Simulation summary

Q: What does r2SCAN give for Ga5N2P2As (C2) (C2 order)?
A: The energy of formation is -0.36 eV/atom.